Crystal & Space group & Case & Functional & Remark & Result \\
\hline
cadmium mercury oxide (CdHg3O4) & Pm & under biaxial strain of -1% in the (010) plane & r2SCAN+D3(BJ) & - & calculated VBM–CBM gap 0.8 eV \\
CaZn2PI3 & Pm & - & GW (G₀W₀@HSE06) & - & calculated VBM–CBM gap 4.1 eV \\
hafnium zirconium tin sulfide (HfZrSnS6) & R3 & - & LDA & - & V/N 21 Å³/atom \\
Ag2CdSnS2Se2 & C2 & - & PET-OMat-S (machine-learned potential) & - & K_0 46 GPa \\
intermetallic ZrAgAl & P-6m2 & - & HSE06 & doubtful: it includes the strain energy of another functional's geometry & formation energy per atom -0.3 eV atom⁻¹ \\
Sc2Mn3Fe & R-3m & - & HSE06 & - & calculated VBM–CBM gap 0.0 eV \\
Zr4GaSnN2 & P-6m2 & - & r2SCAN & - & lattice parameter a 3.281 Å; cell parameter along the c axis 14.31 Å; density ρ 7.233 g/cm3; mean nearest-neighbour (NN) spacing 2.453 Å \\
TiSiO4 (titanium orthosilicate) & Cmmm & - & PBEsol & doubtful & one-third of the trace of the high-frequency dielectric tensor 5.714; mean long-wavelength refractive index 2.390 \\